DFT results

- CrVS4 (P-6m2), +1.5% biaxial strain in the (0001) plane: LDA (remark: doubtful) strain energy per atom 5.674 meV atom⁻¹, mean in-plane stress σ_∥ (positive = tensile) 3.808 GPa
- face-centered cubic Co, uniaxial strain ε = +1% along [111]: SevenNet-l3i5 (machine-learned potential) strain energy per atom 0.873 meV atom⁻¹, stress along the uniaxial loading direction (positive for tension) 2.593 GPa
- rutile (TiO₂), under biaxial strain of -3% in the (100) plane: LDA strain energy per atom 16.73 meV atom⁻¹, mean in-plane stress σ_∥ (positive = tensile) -8.989 GPa
- SnGeO₂ (P4/nmm), under biaxial strain of +3% in the (001) plane: r2SCAN+rVV10 strain energy per atom 17.61 meV atom⁻¹, mean in-plane stress σ_∥ (positive = tensile) 6.031 GPa
- orthorhombic PbF₂, under biaxial strain of +1% in the (010) plane: r2SCAN strain energy per atom 0.746 meV atom⁻¹, mean in-plane stress σ_∥ (positive = tensile) 0.739 GPa
- Tl₂BiSbTe₄ (C2/m), uniaxial strain ε = -0.75% along [100]: PET-OMat-S (machine-learned potential) strain energy per atom 0.119 meV atom⁻¹, stress along the uniaxial loading direction (positive for tension) -0.141 GPa
- Ga₃AlO₆ (R3), uniaxial strain ε = +0.75% along [0001]: GFN1-xTB (tight binding) strain energy per atom 0.331 meV atom⁻¹, stress along the uniaxial loading direction (positive for tension) 1.378 GPa
- MoRu₃ (P3m1), uniaxial strain ε = +1% along [0001]: r2SCAN strain energy per atom 2.189 meV atom⁻¹, stress along the uniaxial loading direction (positive for tension) 5.137 GPa
- In3AlO6 (R3), -0.8% biaxial strain in the (0001) plane: PBEsol strain energy per atom 1.894 meV atom⁻¹, mean in-plane stress σ_∥ (positive = tensile) -3.032 GPa
- cubic InN, under biaxial strain of -4.5% in the (001) plane: LDA strain energy per atom 30.69 meV atom⁻¹, mean in-plane stress σ_∥ (positive = tensile) -7.517 GPa
- Mn₃Fe₈Co (R32), -2.25% strain along [11̄00], no Poisson relaxation: MEAM (force field) strain energy per atom 3.251 meV atom⁻¹, stress along the uniaxial loading direction (positive for tension) -4.545 GPa
- Hg2ZnTe3 (Imm2), +3% uniaxial strain along [010], other dimensions held: PBE strain energy per atom 5.577 meV atom⁻¹, stress along the uniaxial loading direction (positive for tension) 1.743 GPa
- SnGeSi₁₄ (P4̄2m), under biaxial strain of -1.6% in the (001) plane: PBE strain energy per atom 5.537 meV atom⁻¹, mean in-plane stress σ_∥ (positive = tensile) -2.596 GPa
- RuCo₂Cu (Cm), ε_biax = +3% in the (100) plane, all other strains zero: SevenNet-0 (machine-learned potential) strain energy per atom 26.32 meV atom⁻¹, mean in-plane stress σ_∥ (positive = tensile) 10.84 GPa
- Hf₅N₅O₂ (C2/m), ε_biax = +1.6% in the (001) plane, all other strains zero: PET-OMat-S (machine-learned potential) strain energy per atom 11.40 meV atom⁻¹, mean in-plane stress σ_∥ (positive = tensile) 9.445 GPa
- InGaZnO4 (R3m), +2.4% biaxial strain in the (0001) plane, other dimensions held: PBEsol strain energy per atom 14.54 meV atom⁻¹, mean in-plane stress σ_∥ (positive = tensile) 8.191 GPa
- ZrGeSi₄N₈ (Pm), uniaxial strain ε = +3% along [001]: GFN1-xTB (tight binding) strain energy per atom 4.080 meV atom⁻¹, stress along the uniaxial loading direction (positive for tension) 3.583 GPa
- CoPt₂Ni (Pmmm), under biaxial strain of -1.5% in the (100) plane: PET-OMat-S (machine-learned potential) strain energy per atom 6.976 meV atom⁻¹, mean in-plane stress σ_∥ (positive = tensile) -5.634 GPa
- Cu₂CdSn (P6̄m2), under biaxial strain of +2.4% in the (112̄0) plane: PBEsol (remark: doubtful) strain energy per atom 2.770 meV atom⁻¹
- ScGe₂SbTe₅ (P3m1), under biaxial strain of +1% in the (0001) plane: rev-vdW-DF2 strain energy per atom 1.432 meV atom⁻¹, mean in-plane stress σ_∥ (positive = tensile) 0.808 GPa
- Zr₅Ge₃ (P6₃/mcm), +3% strain along [0001], no Poisson relaxation: PBE (remark: doubtful) strain energy per atom 12.30 meV atom⁻¹
- K₂NaCl₃ (P3̄m1), under biaxial strain of +0.75% in the (0001) plane: MACE-MPA-0 (machine-learned potential) strain energy per atom 0.281 meV atom⁻¹, mean in-plane stress σ_∥ (positive = tensile) 0.206 GPa
- Mg₃Cd₂O₅ (I4/mmm), under biaxial strain of -1.2% in the (100) plane: PBEsol strain energy per atom 3.047 meV atom⁻¹, mean in-plane stress σ_∥ (positive = tensile) -3.471 GPa
- 2H-Ge, uniaxial strain ε = -1% along [112̄0]: revPBE strain energy per atom 0.849 meV atom⁻¹, stress along the uniaxial loading direction (positive for tension) -1.143 GPa